Simulation summary

crystal  space group  system  theory  remark  result
fourth transition state in the aqueous cleavage of the Ge-Sn bond of Ge(OH)3-SnH3 (a cluster model of GeSn) by HF2⁻  -  3 further explicit waters, etchant at 1 mol/L, associative path; at this point: 2 H transfers  ωB97M-V/SMD//B3LYP-D4  -  IAO-derived charge of the germanium center 1.80 e; intrinsic atomic orbital (IAO) charge of the departing tin 0.13 e
amorphous ternary oxide containing indium and zinc in a mole ratio of 1 to 3  -  Zn atom (bonded to 3 O; to 4 O without the defect; 2.25 Å from the defect) at interstitial H (charge -1; as a hydroxyl; nearest metals Zn at 2.2 Å, Zn at 2.3 Å, Zn at 2.4 Å, Zn at 2.6 Å and In at 2.8 Å)  HSE06 on r2SCAN geometries  such values missed their lab check; a learned potential made the glass; it may ionize in a larger cell; metals trap two of the electrons, and in HSE06 such forms are almost never as stable as charge +1  ⁶⁷Zn quadrupole coupling C_Q (eQV_zz/h) 28.1 MHz
gaseous Ni(CO)3(NH3)⁺  -  doublet, cation of: amminetricarbonylnickel  ωB97X-D3(BJ)  -  Hirshfeld partial charge on nickel 0.16 e; least positive Hirshfeld partial charge among the CO ligands 0.16 e; Hirshfeld charge of the most positive CO ligand 0.18 e; Hirshfeld partial charge of the ammonia ligand 0.33 e; Hirshfeld ρ_s(Ni) 0.91; Hirshfeld spin population per carbonyl ligand (minimum value) 0.01
NbS  P-6m2  -  HSE06  not checked against measurements  A_FS (sum of spin-up and spin-down) 37.7 Å⁻²; Fermi velocity averaged over the Fermi surface 7.11 ×10⁵ m/s; electronic density of states at the Fermi energy, N(E_F) 0.560 states/(eV atom)
bare copper(111)  -  reaction Ru(EtCp)2 → C14H17Ru* + H* (by C-H scission; Ru(EtCp)2 = bis(ethylcyclopentadienyl)ruthenium) at a full inhibitor layer of trichloro(propyl)silane (bound by Si(nPr)Cl3 → SiC3H7Cl2* + Cl*; 2.0 per nm²), 1.48 nm² cell, gas at 10 Pa  transition-state theory on r2SCAN+rVV10  not checked against measurements; an unconfirmed saddle; assumes that the H is carried off; the inhibitors move aside, over an unknown barrier; with estimated vibrations  log10(net TOF / s⁻¹) at 150 °C, without competing reactions -6.5; log10(net TOF / s⁻¹) at 250 °C, without competing reactions -5.4; log10(net TOF / s⁻¹) at 350 °C, without competing reactions -4.6
aqueous cleavage of the Si-O bond of Si(CH2Cl)(OH)2-OSiH3 (a cluster model of a low-k film or a silane's monolayer) by HF  -  3 further explicit waters, etchant at 1 mol/L, associative path  LC-ωPBE-D3(BJ)/SMD//B3LYP-D4  this method missed its lab check  reactant-complex free energy at 25 °C, referenced to the free reactants 18.8 kJ/mol; ΔG(separated reactants → TS1) for Si-F formation with 2 H transfers at 25 °C 56.3 kJ/mol; ΔG(INT1, adduct) at 25 °C relative to separated reactants 55.1 kJ/mol; G_rel of intermediate 2 (adduct, 25 °C, reference: reactants at infinite separation) 47.9 kJ/mol; ΔG_PC relative to isolated reactants (T = 25 °C) 19.8 kJ/mol
amorphous HfO2 with 6.7×10¹⁴ OH/cm²  -  tetrakis(dimethylamido)hafnium adsorbed on a full inhibitor layer of (dimethylamino)trimethylsilane (bound by SiMe3(NMe2) + H* → SiC3H9* + C2H7N; 2.5 per nm²), less one molecule per cell,, 1.19 nm² cell  HSE06-D3(BJ)//r2SCAN+rVV10  not checked against measurements; one patch of a glass that a learned potential made  adsorption energy for molecular (undissociated) adsorption, negative if favorable -1.25 eV
L12 ScPd3  -  r2SCAN structure  r2SCAN + Boltzmann transport with a constant mean free path  this method missed its lab check  low-field ordinary Hall constant at 295 K (positive if hole-like) 2.85 ×10⁻¹⁰ m³/C
4H-SiC(0001), with one H on each top Si atom, after adsorbing 2.0 O per nm²  -  reaction 1/2 O2(g) → O(surface), 0.98 nm² cell  r2SCAN+rVV10  this method missed its lab check on metals; a rebuilt layer, which a real surface needn't reach; on the hexagonally stacked one of this polytype's two terraces  coverage-averaged reaction energy, 0 → this coverage -3.54 eV; incremental reaction energy, averaged from 1.0 per nm² up to this coverage -3.63 eV
gaseous NClBr2⁻  -  doublet, anion of: dibromochloroamine  ωB97X-D3(BJ)  -  harmonic normal-mode frequency no. 1 of 6 counted from the lowest 68 1/cm; harmonic normal-mode frequency no. 2 of 6 counted from the lowest 92 1/cm; harmonic normal-mode frequency no. 3 of 6 counted from the lowest 192 1/cm; harmonic normal-mode frequency no. 4 of 6 counted from the lowest 256 1/cm; harmonic normal-mode frequency no. 5 of 6 counted from the lowest 582 1/cm; harmonic normal-mode frequency no. 6 of 6 counted from the lowest 690 1/cm
a-SiO2 with OH coverage of 4.1 nm⁻²  -  F atom (bonded to Si of the surface; accepting an H bond from O) of reacted XeF2 (split into FXe (on O) and F (on Si)), coverage 0.69 per nm²  r2SCAN ΔSCF on r2SCAN+rVV10 geometries  its lab check passed, but had no case like this; one small patch, and a learned potential made the glass; the surface is metastable, as it has a lower form; other products may be lower  F 1s XPS peak position on a binding-energy scale zeroed at the adsorbate-free surface's vacuum level and calibrated with one measured line 693.06 eV
aqueous-phase reaction of OH⁻ with GeH(OH)2-GeH3 (Ge cluster model) that breaks the Ge-Ge bond  -  3 further explicit waters, etchant at 1 mol/L, associative path  ωB97M-V/SMD//B3LYP-D4  this method missed its lab check; ωB97M-V's barriers for Ge and SiGe are far above those from measured etch rates  activation free energy at 25 °C (largest rise from the reactants or any earlier minimum) 74.9 kJ/mol; log10 of the Eyring rate constant per bond (s⁻¹) at 25 °C and 1 M etchant -0.3; Eyring log(k_2/M⁻¹ s⁻¹) per bond at 25 °C and infinite dilution -0.3
Ru(0001) with an adatom  -  reaction Ru(hfac)* → Ru(hfac)(g) at the added Ru atom (originally bonded to 3 Ru), 1.57 nm² cell  rev-vdW-DF2//r2SCAN+rVV10  not checked against measurements; another spin state is close in energy; its electronic state is in doubt  etch product desorption energy 4.86 eV
dissociation of Mo(C6H6)(NH3)* into Mo(NH3)* and C6H6* on Mo/N-terminated β-Mo2N(001)  -  -  optB88-vdW//rev-vdW-DF2  the same calculation in rev-vdW-DF2 missed its lab check; close to its periodic image, so may depend on the cell's size  E_TS − E_IS, with the adsorbed reactant as initial state 0.68 eV
HBr adsorbed on bare β-Ga2O3(010)  -  coverage 0.73 per nm², intact  r2SCAN+rVV10  not checked against measurements; the surface is metastable, as it has a lower form; at best metastable, as a reacted form is lower in r2SCAN+rVV10  adsorption energy E_ads (negative = exothermic) -0.74 eV
Ruddlesden-Popper-type Sr2ZrO4  -  stress-free, space group P42/ncm, the ideal Ruddlesden-Popper cell's axes a ≤ b, single domain at 0 K and fixed strain  LDA  -  zero-frequency relative permittivity along a 25.2; ε_b(0) 25.2; static relative permittivity along the c axis 14.6
beta-Si3N4  -  Si-site vacancy paired with a N-site vacancy (V_Si–V_N), on the N site with 3 Si neighbours at a mean 1.74 Å, net spin 1 μB at charge 0 and 0 μB at charge -1, in a metastable form at charge 0  r2SCAN  this method missed its lab check  ε(0/1-) − E_v 0.65 eV; E_c − ε(0/1-) 4.34 eV
reaction Mo(PF3)6* → Mo(PF3)5* + PF3* on Si-terminated tetragonal MoSi2(112) precovered with 15.7 Si per nm²  -  1.65 nm² cell  rev-vdW-DF2  this method missed its lab check on clean surfaces' barriers; the surface itself rearranges; the layer rearranges into a lower form than its reference; the search may have missed a lower arrangement of the layer; the layer is metastable  E_TS − E_IS, with the adsorbed reactant as initial state 1.00 eV; activation barrier for the back reaction starting from separately adsorbed products 1.56 eV; E_TS − E(gas-phase reactant) -0.02 eV
gaseous CoCp(CO)(py)  -  py: pyridine  ωB97M-V//PBE0-D3(BJ)  a ground state's spin is unsure  ground-state multiplicity 3
wurtzite GaN  P63mc  Pb on Ga's site, charge +1, no free-carrier scattering, 1e20 defects/cm³  PBEsol (partly with r2SCAN force constants) + T-matrix and Boltzmann transport  the same calculation in r2SCAN missed its lab check on dopants that give free carriers; the defect's scattering is probably a little low; from a small supercell, whose images affect the defect strongly  lattice thermal conductivity perpendicular to the c axis at 300 K 95.1 W/(m·K); lattice thermal conductivity along the c axis at 300 K 93.3 W/(m·K)
gas-phase DEA reaction LaCl3(AsH3) + e⁻ → LaCl2(AsH3) + Cl⁻  -  -  r2SCAN-D4//ωB97X-D3(BJ)  not checked against measurements  0 K thermochemical threshold energy 1.84 eV
cubic ZrCu2Zn  Fm-3m, cubic  r2SCAN structure  r2SCAN+SOC  -  ρλ at constant λ 15.1 ×10⁻¹⁶ Ω m²
Ir  Fm-3m  -  RPBE  -  average volume per atom 14.7 Å³ per atom
amorphous InGaZnO4 of low density (5.24 g/cm³)  -  O atom (neighbours Zn at 1.90 Å (which has 4 O), In at 2.08 Å (4 O), Zn at 2.16 Å (4 O), In at 2.23 Å (5 O); 3.98 Å from the defect) at an O vacancy (charge +2; the missing O was bonded to 3 In and 1 Zn; nearest metals In at 2.4 Å, In at 2.6 Å, Zn at 2.8 Å, In at 3.2 Å and Zn at 3.3 Å), 1 eV broadening, energy scale calibrated to ZnO's measured peak  LAK with a full core hole on r2SCAN geometries  such values missed their lab check; a learned potential made the glass; includes a lasting rearrangement of the glass  E_onset (O K-edge, σ = 0.25 Mb) 531.44 eV; centre of gravity of the oxygen K-edge X-ray absorption spectrum over 528–548 eV 538.21 eV; location of the 1st of 3 maxima in the O K-edge absorption cross-section 533.3 eV; O K-edge absorption peak energy (2nd of 3 peaks) 537.0 eV; energy of the 3rd of 3 absorption maxima at the oxygen K edge 544.3 eV